| formula | case | functional | remark | saddle-point energy with respect to the gaseous reactant [eV] |
|---|---|---|---|---|
| the reaction CH3OH* → CH3O* + H* on Ru(0001) precovered with 1.3 PhEt per nm² | 1.59 nm² cell, PhEt: ethylbenzene | rev-vdW-DF2 | this method missed its lab check on clean surfaces' barriers; any barrier to entering the layer is left out | -0.08 |
| dissociation of adsorbed Si2Cl6 into adsorbed SiCl2SiCl3 and Cl on the Co-covered, Si-terminated CoSi2(111) surface (2.7 Co nm⁻²) | 1.12 nm² cell | RPBE//rev-vdW-DF2 | DFT didn't follow the whole path; the saddle is mainly another motion than the bond's breaking | 0.50 |
| the reaction MoO2Cl2* → MoO2Cl* + Cl* on Mo(321) precovered with 10.8 O per nm² | 1.11 nm² cell | r2SCAN+rVV10//rev-vdW-DF2 | the same calculation in rev-vdW-DF2 missed its lab check on clean surfaces' barriers; the layer rearranges into a higher form than its reference, and a lower one may exist; further bonds break past the saddle | -2.88 |
| reaction AlH(CH3)2* → Al(CH3)2* + H* on Al-terminated θ-CuAl2(001) precovered with 2.2 acac per nm² | 1.83 nm² cell, acac: acetylacetonate | optB88-vdW//rev-vdW-DF2 | the same calculation in rev-vdW-DF2 missed its lab check on clean surfaces' barriers; the layer has a lower arrangement that the search missed; the surface itself rearranges; counts from the reactant's rearranged layer | -0.92 |
| reaction Rh(C2H4)2(Cp)* → Rh(cyclo[CCHCHCHCH])(C2H4)2* + H* on Rh(111) precovered with 5.7 NH per nm² | 1.57 nm² cell | rev-vdW-DF2 | this method missed its lab check on clean surfaces' barriers; any barrier to entering the layer is left out | -0.03 |
| surface reaction BH2OC(CH3)(CHC(CH3)(O))_ads → acac_ads + BH2_ads on Ir(211) | acac: acetylacetonate | RPBE//rev-vdW-DF2 | the barrier may be far too high, as the path may not begin at the reactant's lowest pose; the saddle is mainly another motion than the bond's breaking; further bonds break past the saddle | -0.17 |
| Al(CH3CH(CH2)CH3)2(acac)* → Al(CH3CH(CH2)CH3)2* + acac* on the Al/Ni-terminated NiAl(110) surface | acac: acetylacetonate | RPBE//rev-vdW-DF2 | only an estimate, as no saddle converged | 2.21 |
| CH3NH2(ads) → CH3NH(ads) + H(ads) on Al-terminated RuAl(100) | - | rev-vdW-DF2 | this method missed its lab check | -0.13 |